Ba1 O9 Sr2 Zr3 [P3̄m1]; rigid-ion Morse (force field); K0 181 GPa
Al1 La1 Li2 [Fm3̄m]; DFT (PBE); K0 40 GPa